Computed values

Crystal, Symmetry, System, Functional, Remark, Result, lab value
In7P4As2Sb, Cm, "Si substituting for P (site 3 of 4), 1 in 12", r2SCAN, -, lattice constant a 7.403 Å; lattice constant b 4.275 Å; lattice constant c 24.76 Å; mean distance from the doped site to its 4 nearest neighbours 2.572 Å; change in volume per atom 0.151 %, -
Rb2SeF4Br2, "I4/mmm, tetragonal", "neutral bromine vacancy, 36-atom cell", PBEsol, -, calculated widest gap near the Fermi level 1.075 eV; calculated gap between filled and empty levels 0.636 eV, -
TaSn3S8, "P-3m1, trigonal", "arsenic incorporated on the sulfur sublattice (site 4 of 4), 1 in 24", r2SCAN+D3(BJ), -, substitution energy 2.28 eV, -
NaNCO, "R3m, rhombohedral", -, PBEsol, -, lattice constant a 3.605 Å; lattice constant c 15.08 Å, "a = 3.576, c = 15.1 Å"
Mo3RuIrPt, Amm2, -, N12, -, density of states within about 0.4 eV of the Fermi level 0.860 states/eV per atom, -
rhombohedral BiFeO3, "R3c, rhombohedral", "silver incorporated on the iron sublattice, 1 in 8", HSEsol, -, calculated widest gap near the Fermi level 1.830 eV; calculated gap between filled and empty levels 1.830 eV; net spin moment of the cell 3 μB; largest spin moment on one atom 4.037 μB, -
La2RuFeSi4, "Amm2, orthorhombic", -, MACE-MPA-0 (machine-learned potential), -, bulk modulus 107 GPa, -
CaMg11Pd, "P-1, triclinic", -, AM05, -, density of states within about 0.4 eV of the Fermi level 0.497 states/eV per atom, -
HfAu2Al, P63/mmc, "(10-10) surface, 11.4 Å film", WC, doubtful, density of states within about 0.2 eV of the Fermi level 0.494 states/eV per atom, -
ordered GeTe0.25S0.75Se, "P1, triclinic", -, PET-MAD-S 1.6+D3(BJ) (machine-learned potential), -, energy of formation -0.32 eV/atom, -
MgLaRu, P-62m, "(10-10) surface, 12.5 Å film", r2SCAN, -, surface energy 0.81 J/m2, -
MgC2O4, P21/c, "neutral O vacancy (3-fold site), 28-atom cell, from the pure elements", revTPSS, doubtful: it includes the strain energy of another functional's geometry, defect formation energy 5.08 eV, -